Computed values

formula, symmetry, case, theory, lowest optical phonon at the zone centre (negative if imaginary) [cm⁻¹]
WMoN2 (tungsten molybdenum nitride), P3m1, -, GGA-PBE, 94.56
Al2AsGa2Sb3, Pm, -, MACE-MPA-0 (machine-learned potential), 49.71
VNbC2 (vanadium niobium carbide), P-6m2, -, GGA-PBE, 200.8
wurtzite ZnSe, P63mc, "+1% uniaxial strain along [0001], other dimensions held", GGA-PBEsol, 52.53
NaLaZr2O6, P4/mmm, -, GGA-PBE, -95.13
Ga3InSe3Te, P3m1, -, MACE-MPA-0+D3(BJ) (machine-learned potential), 21.33
hexagonal In2S4Zn, P63mc, -, PET-OMat-S+D3(BJ) (machine-learned potential), 18.76
intermetallic LaIn2Sn, P4/mmm, -, MACE-MPA-0 (machine-learned potential), 30.66